rhombohedral SnBiTe3 [R-3] | MACE-MPA-0 (machine-learned potential) (remark: doubtful: it includes the strain energy of another functional's geometry) | formation energy -0.21 eV per atom